Simulation summary

Calculations on the reaction ZrCpCl3* → ZrCl3* + (Cp)* on Al-terminated D023-ZrAl3(110) with RPBE//rev-vdW-DF2 (remark: DFT didn't follow the whole path) yield an activation barrier relative to the adsorbed reactant of 1.19 eV and a transition-state energy referenced to the vapour-phase reactant of 1.04 eV.
Calculations on the Ir(acac)(CO)2* → Ir(acac)(CO)* + CO* step on iridium (211) bearing 5.5 H per nm² (1.82 nm² cell, acac: acetylacetonate) with rev-vdW-DF2 (remark: this method missed its lab check on clean surfaces' barriers; an adsorbed state may be short-lived) yield an activation barrier relative to the adsorbed reactant of 0.00 eV.
With r²SCAN+rVV10//rev-vdW-DF2, we obtain for C2H2* → 2 CH* on the Si-terminated HfSi(210) surface (b < c < a) (remark: the same calculation in rev-vdW-DF2 missed its lab check) an activation barrier relative to the adsorbed reactant of 1.32 eV and a transition-state energy referenced to the vapour-phase reactant of -1.25 eV.
With rev-vdW-DF2, we obtain for the dissociation of adsorbed CH3CC into adsorbed CH2CC and H on the Co/Si-terminated CoSi2(110) surface (remark: this method missed its lab check) an activation barrier relative to the adsorbed reactant of 1.19 eV.
Calculations on the reaction Rh(acac)(cod)* → Rh(cyclo[CH2CH2CHCHCH2CHCHCH])(acac)* + H* on Rh(111) precovered with 23.5 B per nm² (1.57 nm² cell, acac: acetylacetonate, cod: 1,5-cyclooctadiene) with RPBE//rev-vdW-DF2 (remark: the surface itself rearranges; an adsorbed state may be short-lived; the layer has a lower arrangement that the search missed; the search may have missed a lower arrangement of the layer) yield an activation barrier relative to the adsorbed reactant of 2.01 eV.
With RPBE//rev-vdW-DF2, we obtain for the reaction Ti(CH3)2Cp2* → Ti(cyclo[CCHCHCHCH])(CH3)2(Cp)* + H* on Si/Ti-terminated C54-TiSi2(131) (axes a < b < c) an activation barrier relative to the adsorbed reactant of 1.07 eV and a transition-state energy referenced to the vapour-phase reactant of 0.63 eV.
Calculations on the breakup of surface-bound HCOOH into adsorbed HCO and OH fragments on the (321) face of molybdenum already carrying 9.0 CO per square nanometer (1.11 nm² cell) with RPBE//rev-vdW-DF2 (remark: the surface itself rearranges; the layer has a lower arrangement that the search missed; the barrier may be too high, as the path starts above the reactants' lowest state; the layer rearranges into a higher form than its reference, and a lower one may exist; the search may have missed a lower arrangement of the layer) yield an activation barrier relative to the adsorbed reactant of 0.28 eV.
With rev-vdW-DF2, we obtain for the reaction CHCC* → CH* + C2* on Al/Cu-terminated θ-CuAl2(101) (remark: this method missed its lab check; the surface itself rearranges) an activation barrier relative to the adsorbed reactant of 1.42 eV.
With rev-vdW-DF2, we obtain for the reaction Al(Me-amd)I2* → Al(Me-amd)I* + I* on Al/Cu-terminated η2-CuAl(001) (axes b < c < a) (Me-amd: N,N'-dimethylacetamidinate) (remark: this method missed its lab check) an activation barrier relative to the adsorbed reactant of 0.14 eV and a transition-state energy referenced to the vapour-phase reactant of -2.60 eV.
With optB88-vdW//rev-vdW-DF2, we obtain for N2O* dissociation to N2* and O* on the PhEt-covered Ru(0001) surface (1.3 PhEt/nm²) (1.59 nm² cell, PhEt: ethylbenzene) (remark: the same calculation in rev-vdW-DF2 missed its lab check on clean surfaces' barriers) an activation barrier relative to the adsorbed reactant of 0.12 eV, an activation energy of the reverse reaction from the separately adsorbed products of 2.87 eV and a transition-state energy referenced to the vapour-phase reactant of -1.33 eV.
With rev-vdW-DF2, we obtain for the elementary step MoO2* + * → MoO* + O* on Mo5Si3(110) with Si termination (remark: this method missed its lab check; the saddle has no imaginary mode on a rigid slab) an activation barrier relative to the adsorbed reactant of 0.32 eV.
With RPBE//rev-vdW-DF2, we obtain for the reaction Al(CH3CH(CH2)CH3)3* → Al(CH3CH(CH2)CH3)2* + CH3CH(CH2)CH3* on Al/Ni-terminated NiAl(110) precovered with 3.0 (EtCp) per nm² (1.64 nm² cell) (remark: only an estimate, as no saddle converged; the reactant is unbound in this method, so this means little) an activation barrier relative to the adsorbed reactant of 3.61 eV.
Calculations on the decomposition of surface-bound SiH3F to surface-bound SiH2F and H on Si-terminated ZrSi2(021) (c < a < b) with r²SCAN+rVV10//rev-vdW-DF2 (remark: the same calculation in rev-vdW-DF2 missed its lab check; the barrier may be too low, as DFT didn't follow the whole path) yield an activation barrier relative to the adsorbed reactant of 0.26 eV and a transition-state energy referenced to the vapour-phase reactant of -0.24 eV.